Relaxed structures from a DFT study of the reaction RuF5* → RuF4* + F* on Ru/Si-terminated CsCl-type RuSi(110) precovered with 4.1 I per nm²

They can include metastable forms and reference structures, such as a clean host or a free molecule. Learned potentials proposed many of the starting structures, and made any amorphous part.

A slab (I4Ru32Si32), relaxed in rev-vdW-DF2 with the first 32 atoms held:
68
Lattice="10.1525 0 0 -3.3842 9.5719 0 0 0 22.5" pbc="T T F"
Ru 0.846 1.196 6
Si 3.384 1.196 6
Ru 5.922 1.196 6
Si 8.46 1.196 6
Si 0 3.59 6
Ru 2.538 3.59 6
Si 5.076 3.59 6
Ru 7.614 3.59 6
Ru -0.846 5.982 6
Si 1.692 5.982 6
Ru 4.23 5.982 6
Si 6.768 5.982 6
Si -1.692 8.375 6
Ru 0.846 8.375 6
Si 3.384 8.375 6
Ru 5.922 8.375 6
Si 0 0 8.072
Ru 2.538 0 8.072
Si 5.076 0 8.072
Ru 7.614 0 8.072
Ru -0.846 2.393 8.072
Si 1.692 2.393 8.072
Ru 4.23 2.393 8.072
Si 6.768 2.393 8.072
Si -1.692 4.786 8.072
Ru 0.846 4.786 8.072
Si 3.384 4.786 8.072
Ru 5.922 4.786 8.072
Ru -2.538 7.179 8.072
Si 0 7.179 8.072
Ru 2.538 7.179 8.072
Si 5.076 7.179 8.072
Ru 0.822 1.21 10.103
Ru 5.94 1.194 10.083
Ru 2.516 3.608 10.103
Ru 7.622 3.582 10.124
Ru -0.836 5.977 10.124
Ru 4.24 5.967 10.091
Ru 0.854 8.36 10.083
Ru 5.94 8.371 10.09
Si 3.382 1.198 10.159
Si 8.468 1.198 10.198
Si 0.005 3.585 10.227
Si 5.067 3.584 10.201
Si 1.693 5.975 10.198
Si 6.774 5.978 10.186
Si -1.69 8.386 10.201
Si 3.378 8.38 10.161
Ru 2.549 0.03 12.113
Ru 4.205 2.374 12.113
Ru 2.564 7.21 12.134
Si 5.062 7.19 12.119
Ru 4.21 9.538 12.133
Si 1.696 2.393 12.248
Si 6.725 2.393 12.225
Ru 9.267 2.371 12.205
Si -1.645 4.752 12.227
Ru 0.855 4.83 12.205
Ru 5.929 4.839 12.191
Si -0.014 7.221 12.223
Ru 7.568 7.155 12.191
Si 5.036 0.03 12.274
Si 3.401 4.769 12.331
Si -3.363 9.559 12.338
I 7.067 5.775 14.615
I 3.391 8.373 14.626
I -0.434 1.508 14.796
I 1.764 4.719 14.808
